Formula & Symmetry & Case & Method & Result & experiment \\
\hline
pyrite-type SiN2 & - & - & LDA & lowest q = 0 optical phonon frequency ν_opt (minus sign if imaginary) 408.4 1/cm; ⟨ε_∞⟩ 5.463; direction-averaged n(0) 2.337; birefringence Δn (n_e − n_o) 0.000 & - \\
BiSbAs2 & R3m & - & HSE06+D3(BJ) & lowest q = 0 optical phonon frequency ν_opt (minus sign if imaginary) 58.01 1/cm & - \\
Ba2SrPbS4 & P2/m, monoclinic & lattice parameters set to Ba2SrPbSe4 values & r²SCAN & lowest q = 0 optical phonon frequency ν_opt (minus sign if imaginary) -41.21 1/cm; ⟨ε_∞⟩ 5.233; direction-averaged n(0) 2.288 & - \\
η-Ti3N2 & - & under 15 GPa & r²SCAN & lowest q = 0 optical phonon frequency ν_opt (minus sign if imaginary) 165.2 1/cm & - \\
fluorite-type cobalt disilicide & - & - & HSE06 & lowest q = 0 optical phonon frequency ν_opt (minus sign if imaginary) 340.7 1/cm & - \\
CrB-type manganese monoboride & - & - & r²SCAN & lowest q = 0 optical phonon frequency ν_opt (minus sign if imaginary) 233.7 1/cm & - \\
Rh3Ag2Sb & P-3m1, trigonal & +1.2% biaxial strain parallel to (0001) & r²SCAN & lowest q = 0 optical phonon frequency ν_opt (minus sign if imaginary) 74.60 1/cm & - \\
CoAuIn & Imma & - & r²SCAN & lowest q = 0 optical phonon frequency ν_opt (minus sign if imaginary) -34.82 1/cm & - \\
TlAlPAs & R3m, rhombohedral & - & LDA & lowest q = 0 optical phonon frequency ν_opt (minus sign if imaginary) 49.36 1/cm & - \\
C15 TaV2 & - & under uniaxial strain of -2% in the [110] direction & PBEsol & lowest q = 0 optical phonon frequency ν_opt (minus sign if imaginary) 155.5 1/cm & - \\
BaSbO3 & R-3 & on the lattice of BaBiO3 & SevenNet-l3i5 (machine-learned potential) & lowest q = 0 optical phonon frequency ν_opt (minus sign if imaginary) 24.40 1/cm & - \\
GeSbTe3 & R3m & -1.6% uniaxial strain along [1-100] & LDA & lowest q = 0 optical phonon frequency ν_opt (minus sign if imaginary) 48.25 1/cm & - \\
LaSc3 & P-6m2, hexagonal & - & HSE06 & lowest q = 0 optical phonon frequency ν_opt (minus sign if imaginary) 60.08 1/cm & - \\
SrTa2S5O & Cm & -1% uniaxial strain along [001] & PBEsol & lowest q = 0 optical phonon frequency ν_opt (minus sign if imaginary) -38.87 1/cm & - \\
YNbO4 (yttrium orthoniobate) & P2/c, monoclinic & under uniaxial strain of +2.4% in the [100] direction & PBEsol & lowest q = 0 optical phonon frequency ν_opt (minus sign if imaginary) 143.2 1/cm & - \\
scheelite lanthanum orthoniobate & - & under uniaxial strain of +3% in the [001] direction & PBEsol & lowest q = 0 optical phonon frequency ν_opt (minus sign if imaginary) 72.78 1/cm; ⟨ε_∞⟩ 4.701; direction-averaged n(0) 2.168; birefringence Δn (n_e − n_o) -0.043 & unstrained LaNbO4 (C2/c): refractive index 2.105 (at 589 nm, middle principal value) \\